We ran hybrid DFT (HSE06) on an As atom occupying an Al lattice site in cubic AlP (q = +2) and found that its distance from As to P (the 4 nearest P) is 2.35 Å and its stretching force constant between As and P (the 4 nearest P) is 6.6 eV/Å².